DFT results

When monoclinic ordered W0.5Mo0.5S2 (C2/m, #12) (at 3 GPa) is calculated with PBE+D3(BJ), the theoretical lowest direct bandgap is 1.498 eV. In experiments on W0.5Mo0.5S2 (alloy, P63/mmc) at ambient pressure, the smallest direct gap is 1.86 eV (300 K, A exciton transition energy, exciton binding not added).